Simulation summary

Q: What does HISS+SOC give for ZnInNO (010) (Pmc2$_1$, orthorhombic) (17.4 Å film)?
A: The ionization potential is 6.47 eV.

Task: estimate the HISS result for the (101) surface of Pt2Ag3 (I4/mmm) (8.3 Å film) (remark: doubtful: it includes the strain energy of another functional's geometry).
Answer: surface energy 1.16 J/m²

Task: estimate the DFT (r2SCAN) result for a Ba$_\text{Sr}$ center in SrSnS$_2$ (Cm, monoclinic) (25% Ba).
Answer: lattice constant a 6.060 Å, lattice constant b 5.993 Å, lattice constant c 6.062 Å, mean distance from the doped site to its 6 nearest neighbours 3.123 Å and change in volume per atom 1.935 %

Q: What does DFT (r2SCAN) give for GeTe$_2$ (110) (I$\bar{4}$2d, tetragonal) (20.5 Å film)?
A: The electron affinity is 4.77 eV.

Q: What does OFR2 give for TiAu2Al (Fm-3m)?
A: The density of states within about 0.4 eV of the Fermi level is 0.600 states/eV per atom.

Task: estimate the DFT (r2SCAN) result for a La$_\text{Sc}$ center in Sc$_4$Ir$_7$Ge$_6$ (Im$\bar{3}$m, cubic) (1 in 8).
Answer: lattice constant a 8.204 Å, mean distance from the doped site to its 12 nearest neighbours 2.999 Å and change in volume per atom 2.122 %

Task: estimate the HISS result for a Ta$_\text{Sn}$ center (3-fold site) in Sn$_3$O$_4$ (P2$_1$/c, monoclinic) (1 in 12).
Answer: calculated gap between filled and empty levels 1.591 eV and net spin moment of the cell 1 μB

Task: estimate the DFT (r2SCAN) result for Mg$_4$RhAu$_2$Ag (R$\bar{3}$m, rhombohedral).
Answer: density of states within about 0.2 eV of the Fermi level 0.316 states/eV per atom

Q: What does hybrid DFT (HSE06) give for YSbS3 (P21/m)?
A: The lattice constant a is 7.531 Å, the lattice constant b is 3.994 Å, the lattice constant c is 7.690 Å, the density is 4.420 g/cm³, the mean distance to the nearest neighbour is 2.596 Å and the β of the conventional cell is 94.73 °.

Task: estimate the SevenNet-0 (machine-learned potential) result for Zr$_2$Ti$_3$Ge$_4$ (P2$_1$/c, monoclinic).
Answer: bulk modulus 118 GPa

Task: estimate the DFT (PBEsol) result for CaRhZn (010) (Pnma, orthorhombic) (13.1 Å film).
Answer: work function 3.53 eV

Task: estimate the r2SCAN+SOC result for HfTiSi (P-62m).
Answer: volume 17.1 Å³ per atom

Q: What does PET-OMAD-S (machine-learned potential) give for KNa$_2$H$_3$Cl$_6$ (C2/m, monoclinic)?
A: The shear modulus (Hill average) is 3.58 GPa, the Young's modulus (Hill average) is 9.91 GPa, the highest zone-centre vibration of the computed cell is 1148 cm⁻¹, the energy of mixing from KHCl2 and NaHCl2 in the R-3m structure is 2.245 meV/atom, the Poisson's ratio (Hill average) is 0.384 and the longitudinal speed of sound in a polycrystal is 3.396 km/s.

Q: What does r2SCAN+D3(BJ) give for 4Hb-TaSe$_2$?
A: The lattice constant a is 3.466 Å and the lattice constant c is 25.23 Å.
When TaSe2 (P63/mmc) is measured, a = 3.46, c = 25.188 Å (4Hb).

Task: estimate the hybrid DFT (HSE06) result for a (001)-oriented film of LaZn$_2$In (about 8 Å thick (on the ordered crystal's own axes), with Sn for the outermost In).
Answer: density of states within about 0.2 eV of the Fermi level 0.211 states/eV per atom

Q: What does DFT (PBEsol) give for a Hg$_\text{In}$ center in TiAl3-type Pd$_3$In (I4/mmm, tetragonal) (1 in 8)?
A: The density of states within about 0.4 eV of the Fermi level is 0.630 states/eV per atom.

Task: estimate the r2SCAN+rVV10 result for NiAu$_2$Sn$_4$ (001) (C2/m, monoclinic) (5.8 Å film).
Answer: surface energy 0.97 J/m²

Task: estimate the hybrid DFT (HSE06) result for Ir$_6$Al$_2$B (111) (Fm$\bar{3}$m, cubic) (13.6 Å film).
Answer: work function 5.29 eV

Q: What does hybrid DFT (HSE06) give for Sn substituting for In in a sheet of InS (1 in 18) (remark: doubtful)?
A: The net spin moment of the cell is 1 μB.

Task: estimate the TASK result for a vanadium-for-silicon substitution in Si$_2$CN$_4$ (Pc, monoclinic) (1 in 8).
Answer: net spin moment of the cell 1 μB and largest spin moment on one atom 1.068 μB

Q: What does HISS give for CaO (P6$_3$/mmc, hexagonal)?
A: The calculated band gap is 5.33 eV.
Measurements on CaO (NaCl type, Fm-3m) find a band gap of 7.0 eV (approximate value).

Task: estimate the HISS result for the (110) surface of MgMnBi2S4Br2 (C2/m) (11.1 Å film) (remark: not the ground state).
Answer: net moment 0.50 μB per atom

Task: estimate the hybrid DFT (HSE06) result for the (110) surface of Pb5STe4 (C2/m) (8.5 Å film).
Answer: surface energy 0.28 J/m²

Q: What does DFT (r2SCAN) give for a neutral Mn$_\text{Zr}$ center in Hf$_3$Zr$_3$MnSn$_2$ (P31m, trigonal) (27-atom cell, from the pure elements)?
A: The defect formation energy is 0.35 eV.

Task: estimate the r2SCAN+rVV10+SOC result for a neutral Cu$_\text{i}$ center in PbCdSn$_2$Se$_4$ (P$\bar{1}$, triclinic) (32-atom cell, from the pure elements) (remark: doubtful: it includes the strain energy of another functional's geometry).
Answer: defect formation energy 1.26 eV

Q: What does DFT (LDA) give for a Br$_\text{S}$ center (site 2 of 6) in a sheet of W$_4$MoS$_6$Te$_4$ (1 in 18) (remark: doubtful)?
A: The net spin moment of the cell is 0.000 μB and the largest spin moment on one atom is 0.001 μB.

Q: What does rVV10 give for S substituting for Se (site 5 of 5) in SnPt4Se10 (P-3m1) (10% S)?
A: The density of states within about 0.4 eV of the Fermi level is 0.253 states/eV per atom.

Task: estimate the PBEsol+DMFT result for a Cl$_\text{S}$ center in WMoSSe$_3$ (R3m, rhombohedral) (1 in 4).
Answer: largest lasting moment of a d shell in the paramagnet 0.206 μB and largest instantaneous moment of a d shell 1.782 μB

Task: estimate the DFT (r2SCAN) result for MgPt$_5$Zn$_4$ (110) (P4/mmm, tetragonal) (8.1 Å film).
Answer: density of states within about 0.2 eV of the Fermi level 0.330 states/eV per atom

Task: estimate the HSE03 result for Hf$_2$ScNb$_5$C$_8$ (Cmmm, orthorhombic) (far pair).
Answer: density of states within about 0.4 eV of the Fermi level 0.251 states/eV per atom

Q: What does hybrid DFT (HSE06) give for WC-type ZrTe?
A: The density of states within about 0.4 eV of the Fermi level is 0.144 states/eV per atom.

Task: estimate the DFT (LDA) result for Pt$_3$Te$_2$ (10$\bar{1}$1) (R32, rhombohedral) (14.1 Å film) (remark: doubtful: it includes the strain energy of another functional's geometry).
Answer: surface energy 0.83 J/m²